Simulation summary

formula; space group; system; method; ΔE_f [eV]
Na2Mo3Se4; P-1; neutral point defect V_{Se}, Se-rich regime; r²SCANh; 3.44
Sc2MoO6; P321; neutral point defect V_{O}, O-rich regime; r2SCAN; 4.41
HfZrO4; P21; neutral point defect V_{O}, O-rich regime; r2SCAN; 6.60
Gd2Ge2O7; P41212; neutral point defect V_{O}, O-rich regime; HSE06; 3.80
B2 FeRh; -; neutral point defect V_{Fe}, Fe-rich regime; r2SCAN; 1.25
Ca2CdZnAs2S; R3m; neutral point defect V_{S}, S-rich regime; r²SCAN+rVV10; 5.32
HfTi4N; C2/c; neutral point defect V_{N}, N-rich regime; r2SCAN; 4.32
LiZn7Mo8O32; C2; neutral O vacancy, O-rich; r2SCAN; -1.04
ScTi2VO6; R3; neutral point defect Vac_{O}, O-rich regime; r2SCAN; 6.33
CuVS3; Pnma; neutral Cu vacancy, Cu-rich; r2SCAN; 1.58
Li7BiSe2; Ibam; neutral Se vacancy, Se-rich; r2SCAN; 4.81
perovskite LaInO3; -; neutral point defect V_{O}, O-rich regime; r2SCAN; 4.96
NaLuO2; R-3m; neutral O vacancy, O-rich; r2SCAN; 7.06
Ag5Nb4O12; C2/m; neutral point defect V_{O}, O-rich regime; r2SCAN; 2.98
BeCo2Al6O12; P-3m1; neutral O vacancy, O-rich; r²SCAN+U; 6.62
c-Zr3N4; -; neutral point defect V_{N}, N-rich regime; r2SCAN; 2.65
Mn4ScN5; C2/m; neutral point defect V_{N}, N-rich regime; r2SCAN; 0.60
LiSr3AlAs2Se2; P2/m; neutral point defect V_{Se}, Se-rich regime; r2SCAN; 5.12
NiMnSi2O6; P21/c; neutral O vacancy, O-rich; r²SCAN+U; 5.78
HgCd2ZnO4; Pmn21; neutral point defect V_{Cd}, Cd-rich regime; r2SCAN; 5.15
YbY2HfSe6; R3; neutral point defect V_{Se}, Se-rich regime; r2SCAN; 4.69
AgInSnSeS3; Ima2; neutral point defect V_{Ag}, Ag-rich regime; r2SCAN; 1.36
Be2PI; I-42d; neutral Be vacancy, Be-rich; r2SCAN; 2.16
Cu2Ti3Ta2O13; C2/c; neutral point defect V_{O}, O-rich regime; r²SCAN+U; 2.69